Simulation summary

## Pd6Cu2Au (Fmmm, No. 69)
DFT (r2SCAN) results
maximum ρλ over the transport axes: 10.3 ×10⁻¹⁶ Ω m²

## ScMgAg3 (Cmcm)
DFT (r2SCAN) results
maximum ρλ over the transport axes: 27.1 ×10⁻¹⁶ Ω m²

## Gd5Fe2B6 (R-3m)
DFT (r2SCAN) results
maximum ρλ over the transport axes: 33.0 ×10⁻¹⁶ Ω m²
transport spin polarization P_t: 28 %

## YNi2IrB (P4/mmm, No. 123)
DFT (r2SCAN) results
maximum ρλ over the transport axes: 20.7 ×10⁻¹⁶ Ω m²

## Mg7Pd2In2 (Immm, No. 71)
DFT (r2SCAN) results
maximum ρλ over the transport axes: 16.6 ×10⁻¹⁶ Ω m²

## ScPd2Au6 (C2/m)
DFT (r2SCAN) results
maximum ρλ over the transport axes: 19.1 ×10⁻¹⁶ Ω m²

## YCuAs2 (I4/mmm, No. 139)
DFT (r2SCAN) results
maximum ρλ over the transport axes: 249 ×10⁻¹⁶ Ω m²

## La3PdAg2 (Cmmm)
DFT (r2SCAN) results
maximum ρλ over the transport axes: 17.3 ×10⁻¹⁶ Ω m²

## MgPd2Cu (I4/mmm, No. 139)
DFT (r2SCAN) results
maximum ρλ over the transport axes: 16.7 ×10⁻¹⁶ Ω m²

## Hf3Ni5 (Cmcm, No. 63)
DFT (r2SCAN) results
maximum ρλ over the transport axes: 26.3 ×10⁻¹⁶ Ω m²

## HoCo2In (Pmma, No. 51)
DFT (r2SCAN) results
maximum ρλ over the transport axes: 102 ×10⁻¹⁶ Ω m²

## FeAsSe (Pmn2_1, No. 31)
DFT (r2SCAN) results
maximum ρλ over the transport axes: 162 ×10⁻¹⁶ Ω m²

## Ba5BiI5 (C2/m)
r2SCAN+rVV10 results
maximum ρλ over the transport axes: 64.6 ×10⁻¹⁶ Ω m²

## LaPtCu (P6_3/mmc, No. 194)
DFT (r2SCAN) results
maximum ρλ over the transport axes: 17.9 ×10⁻¹⁶ Ω m²

## ScGeTe3 (P2_1/m, No. 11)
r2SCAN+rVV10 results
maximum ρλ over the transport axes: 148 ×10⁻¹⁶ Ω m²

## Nb3W13 (Amm2, No. 38)
DFT (r2SCAN) results
maximum ρλ over the transport axes: 11.6 ×10⁻¹⁶ Ω m²

## Zr2Zn3Ga3 (Pmmm)
DFT (r2SCAN) results
maximum ρλ over the transport axes: 19.1 ×10⁻¹⁶ Ω m²

## La5MgZn6 (Immm)
DFT (r2SCAN) results
maximum ρλ over the transport axes: 28.5 ×10⁻¹⁶ Ω m²
transport spin polarization P_t: -11 %

## Sc2ZrAg6 (C2/m, No. 12)
DFT (r2SCAN) results
maximum ρλ over the transport axes: 41.8 ×10⁻¹⁶ Ω m²

## Ni7InAs2 (I4/mmm)
DFT (r2SCAN) results
maximum ρλ over the transport axes: 17.1 ×10⁻¹⁶ Ω m²

## BaMgRh (P4/nmm, No. 129)
DFT (r2SCAN) results
maximum ρλ over the transport axes: 36.7 ×10⁻¹⁶ Ω m²

## Co4Rh (I4/m, No. 87)
DFT (r2SCAN) results
maximum ρλ over the transport axes: 7.50 ×10⁻¹⁶ Ω m²
transport spin polarization P_t: 33 %

## La2GaSi3 (Pmm2, No. 25)
DFT (r2SCAN) results
maximum ρλ over the transport axes: 22.6 ×10⁻¹⁶ Ω m²

## Ti5Ta4Nb2 (P-1, No. 2)
DFT (r2SCAN) results
maximum ρλ over the transport axes: 11.4 ×10⁻¹⁶ Ω m²
transport spin polarization P_t: -3 %